First-principles data

Crystal & Space group & System & Theory & EA [eV] \\
\hline
GaIn$_4$As$_5$(11-20) surface & R3m & t$_{film}$ = 4.2 Å & WC & 3.5 \\